First-principles data

Task: estimate the PBEsol ΔSCF on r2SCAN geometries result for O at the S position neighboring Nb at the Mo position in 2H-MoS$_{2}$ (P6$_{3}$/mmc, no. 194) (2H polytype, at the measured lattice, charge -1, atom: Mo with 1 O at 2.07 Å and 5 S at 2.39 to 2.41 Å, 2.1 Å from the defect) (remark: such values missed their lab check, which had only other elements).
Answer: core-level Mo 3d binding-energy shift (relative to the perfect crystal) -0.25 eV

Q: What does PBEsol ΔSCF on r2SCAN geometries give for Mo at the W position neighboring Cl at the Se position in 2H-WSe$_{2}$ (2H polytype, at the measured lattice, charge +1, atom: Mo with 1 Cl at 2.47 Å and 5 Se at 2.52 to 2.53 Å, part of the defect) (remark: such values missed their lab check, which had only other elements)?
A: The core-level Mo 3d binding-energy shift (relative to Mo on W's site at charge 0) is 0.59 eV.

Q: What does r2SCAN ΔSCF give for C on O's site next to Mo on In's site in bixbyite In2O3 (Ia-3) (charge +3, on the In site with 6 O at 2.18 Å, atom: Mo with 1 C at 1.82 Å and 5 O at 2.02 to 2.13 Å, part of the defect) (remark: such values missed their lab check, which had only other elements; less sure, as charge may have moved towards the hole)?
A: The core-level Mo 3d binding-energy shift (relative to Mo on In's site at charge +3) is -2.31 eV and the final-state (screening) part of the Mo 3d shift (relative to Mo on In's site at charge +3) is 0.01 eV.

Task: estimate the LAK ΔSCF on r2SCAN geometries result for a Mo atom (bonded to 2 O at 2.15 to 2.25 Å and 7 Mo at 2.54 to 3.12 Å; 3.0 Å from the defect's centre; in the electrode's outer plane) at La on Mo's site (0.6 Å outside the electrode's outer plane) in a stack of amorphous Al2O3 between Mo(110) electrodes with 6.2 more O per nm² (remark: atoms' shifts narrowly missed their lab check; one small model of the interface; the stack has a lower, rebuilt form).
Answer: core-level Mo 3d binding-energy shift (relative to the same atom without the defect) -0.34 eV